crystal & symmetry & system & method & remark & relative energy vs. the sphalerite-type polymorph [meV/atom] \\
\hline
orthorhombic GaSb & Immm & - & SCAN & doubtful: it includes the strain energy of another functional's geometry & 219.9 \\
wurtzite BP & P6$_3$mc & - & DFT-PBEsol & - & 9.52 \\
β-Sn-type InSb & - & - & DFT-PBEsol & doubtful & 52.48 \\
wurtzite GaN & P63mc & - & PET-OMAD-S (machine-learned potential) & - & -4.09 \\
layered hexagonal AlN & - & - & revPBE+D3(BJ) & - & 57.67 \\
hexagonal ZnTe & P6$_4$22 & - & PET-MAD-S 1.6 (machine-learned potential) & - & 164.3 \\
wurtzite ZnSe & P6$_3$mc & - & Stillinger-Weber (force field) & doubtful: it includes the strain energy of another functional's geometry & 0.07 \\
rock-salt CdS & - & initial structure: rock salt & DFT (LDA) & doubtful: it includes the strain energy of another functional's geometry & 55.36 \\
NaCl-type BAs & - & - & revPBE & doubtful: it includes the strain energy of another functional's geometry & 900.2 \\
wurtzite AlSb & P6$_3$mc & - & DFT-r2SCAN & - & 7.44 \\
ZnO & P42/mnm & - & rigid-ion Morse (force field) & - & 3.03 \\
MgTe & Fm-3m & started as rocksalt & DFT-PBEsol & - & -4.03 \\
2H-GaP & - & - & WC & doubtful: it includes the strain energy of another functional's geometry & 8.38 \\
hexagonal HgO & P6$_3$mc & - & DFT-r2SCAN & doubtful: it relaxed to a cell whose proportions differ from the given one's by over 8% & -18.46 \\
2H-GaAs & - & - & rSCAN & - & 10.60 \\
NaCl-type InP & - & - & GFN1-xTB (tight binding) & - & -5.68 \\